- antipolar Pbca Hf₀.₅Zr₀.₅O₂ (210) slab in vacuum (5 cation layers), bare slab with cations ordered in alternating Hf and Zr planes, Miller indices for a 10.0 × 5.2 × 5.1 Å cell: r2SCAN+rVV10 (remark: not checked against measurements) CN_eff (cation layer 1 from the higher-E_vac side) 4.5, CN_eff (cation layer 2 from the higher-E_vac side) 6.6, CN_eff (cation layer 3 from the higher-E_vac side) 6.9, CN_eff (cation layer 4 from the higher-E_vac side) 6.6, CN_eff (cation layer 5 from the higher-E_vac side) 5.3
- a free-standing (100) film of 6 cation layers cut from non-polar orthorhombic (Pbcn) HfO2, indexed on a 4.9 × 5.7 × 5.2 Å cell, in-plane lattice relaxed, with areas as cut, bare: r2SCAN+rVV10 (remark: not checked against measurements) effective coordination number (ECoN) of cation layer 1, counted from the surface (average of the two surfaces) 4.6, effective coordination number (ECoN) of cation layer 2, counted from the surface (average of the two surfaces) 6.0, effective coordination number (ECoN) of cation layer 3, counted from the surface (average of the two surfaces) 5.9